Simulation summary

crystal & space group & system & functional & calculated energy gap [eV] & measured \\
\hline
CaCu2Si & P63/mmc, no. 194 & (10-10) facet, 10.5 Å thick film & WC & 0.00 & - \\
PtCuAl & - & (110) film, about 8 Å thick, with Ni for the outermost Cu & PBEsol & 0.00 & - \\
gamma-TeO2 & - & (100) facet, 10.7 Å thick film & HISS & 4.51 & bulk TeO2 (amorphous): optical gap = 3.44 eV \\
ZnTiO3 & Cmc21, no. 36 & - & PBEsol & 2.49 & ZnTiO3 (R-3): band gap = 3.1 eV \\
Ti2CoCu & Fm-3m, no. 225 & (110) facet, 8.4 Å thick film & PBEsol & 0.00 & - \\
ordered InSn0.5Si0.5O3 & P31m, no. 157 & - & DD-r2SCANH & 3.83 & - \\
Sc5Ag4Cd & P4/mmm & - & PBEsol & 0.00 & - \\
SrNiF4 & - & (010)-oriented film, ~7 Å thick, indexed on the ordered crystal's axes, outermost F replaced by Br & HSE06 & 4.11 & - \\
TiVCoAl & - & (110)-oriented film, thickness ≈ 8 Å, Ga substituted for the outermost Al & BEEF-vdW & 0.00 & - \\
CaZnGe & P63/mmc, no. 194 & - & PBEsol & 0.00 & - \\
SrTiF6 & R-3m, no. 166 & (11-20) facet, 14.3 Å thick film & HSE06 & 6.80 & - \\
Au3Ag8 & C2/m & - & PBEsol & 0.00 & - \\
Ga5N3Se3 & Pmm2, no. 25 & - & optB88-vdW & 0.00 & - \\
SrMgZn2Ge2 & P-3m1, no. 164 & - & HSE12s & 0.00 & - \\
LaPTe & - & (010)-oriented film, approximately 8 Å thick, indexed in the unit cell of the ordered structure & HISS+SOC & 0.33 & - \\
Ta4NbMo2 & Cmmm, no. 65 & - & rev-vdW-DF2 & 0.00 & - \\
Ba2CdBi2 & Cmc21, no. 36 & - & HSE06 & 0.45 & - \\
TiPd2Sn & - & (100)-oriented film, thickness ≈ 8 Å, indexed as {110} in the underlying tetragonal cell, Pt substituted for the outermost Pd & HSE06 & 0.00 & - \\
Ag4Al & I4/m, no. 87 & (110) facet, 4.5 Å thick film & HISS & 0.00 & - \\
Ti4AgAl5 & P4/mmm & (110) surface, 8.0 Å film & HSE06 & 0.00 & - \\
BaSr2Ag3O6 & C2/m, no. 12 & - & HSEsol & 0.00 & - \\
CaCo2P2 & P4/nmm & - & HSE06 & 0.00 & - \\
YCuSi & P-6m2, no. 187 & (11-20) facet, 4.1 Å thick film & HSE06 & 0.00 & - \\
BaGeP2 & I-42d, no. 122 & (110) facet, 20.3 Å thick film & HSE06 & 1.34 & - \\